Simulation summary

intermetallic ErCo2In (Pmma) by r2SCAN, harmonic -> frequency of the top phonon branch at Γ at the r2SCAN level, ignoring LO-TO splitting 274 cm-1, ω_max (r2SCAN) 282 cm-1
In2V2O7 (indium vanadium oxide) (C2/m) by harmonic phonons (r2SCAN, with PBEsol+U's Born charges) -> frequency of the top phonon branch at Γ at the r2SCAN level, ignoring LO-TO splitting 788 cm-1